Simulation summary

r²SCAN+rVV10 gives the band of the Hf-C stretch of CH3 bonded to Hf (mixed with the torsion of OH bonded to Si; one mode per cell) at the reacting site after the step O-H* + Hf(MeCp)2Me(OMe) → O-Hf(MeCp)2Me* + MeOH on α-cristobalite SiO2(101) surface with 4.9 single silanol groups per nm² (A_cell = 1.6 nm²) (remark: not checked against measurements; the product may have lower forms) an infrared intensity (per cell, field normal to the surface) of 8.1 km/mol.